DFT results

Pt$_2$Ti$_9$N$_8$ (#139) by r²SCAN (remark: the magnetic order is undecided) -> net magnetic moment 0.04 μB/atom
Na$_2$NbSbO$_6$ (#146) by r²SCAN -> net magnetic moment 0.00 μB/atom
Zr$_3$MoSi$_4$O$_{16}$ (#25) by r²SCAN (remark: the magnetic order is undecided) -> net magnetic moment 0.08 μB/atom
Lu$_3$Mg$_2$GaGe$_2$O$_{12}$ (#88) by r²SCAN -> net magnetic moment 0.00 μB/atom
BaYAgTe$_3$ (#63) by r²SCAN -> net magnetic moment 0.00 μB/atom
Ti$_9$C$_6$Bi$_2$ (#8) by r²SCAN (remark: the magnetic order is undecided) -> net magnetic moment 0.05 μB/atom
LiY$_2$Br$_3$ (#139) by r²SCAN -> net magnetic moment 0.00 μB/atom
Hf3Zn2C2 (R-3m) by r²SCAN -> net magnetic moment 0.00 μB/atom
ordered GeTe$_{0.5}$Se$_{0.5}$ (#26) by optB86b-vdW -> net magnetic moment 0.00 μB/atom
TiSiAs (#62) by r²SCAN -> net magnetic moment 0.00 μB/atom
Mg5Mo6O15 (I-4m2) by r²SCAN (remark: the magnetic order is undecided) -> net magnetic moment 0.07 μB/atom
Ti$_6$Re$_2$Os$_3$Hg$_5$ (#123) by r2SCAN+rVV10 -> net magnetic moment 0.00 μB/atom
Ti$_3$Ru$_2$Ag$_2$ (#139) by r²SCAN -> net magnetic moment 0.00 μB/atom
InOF (indium oxyfluoride) (#186) by r2SCAN+rVV10 -> net magnetic moment 0.00 μB/atom
orthorhombic bismuth metasilicate (#36) by r2SCAN+rVV10 -> net magnetic moment 0.00 μB/atom
NaTl$_4$In$_5$Se$_{10}$ (#166) by r2SCAN+rVV10 -> net magnetic moment 0.00 μB/atom